Task: estimate the r2SCAN result for Ca2MgIr3 (P63/mmc).
Answer: worst-axis ρ0λ 57.1 ×10⁻¹⁶ Ω m² and degree of spin polarization of the current -5 %

Task: estimate the r2SCAN result for BaIrCuZn (No. 160).
Answer: worst-axis ρ0λ 44.5 ×10⁻¹⁶ Ω m²